Calculated properties

rev-vdW-DF2 gives CHCCH adsorbed on the Ru(10-11) surface a q_ads (Bader) of -0.79 e, a Δφ on adsorption at 0.93 nm² per adsorbate of -0.43 eV and a highest unscaled harmonic adsorbate frequency ω_max of 2997 cm^-1.